Crystal; Space group; Case; Method; Electron affinity [eV]
Si3Ge2Sn; I-4m2; (100) surface, 4.0 Å film, hydrogen-capped; HISS; 2.8